Computed values

DFT (PBEsol) gives InGa2P3 [P3m1] (+1.5% biaxial strain in the (0001) plane) a strain perpendicular to the (0001) plane of -0.741 %.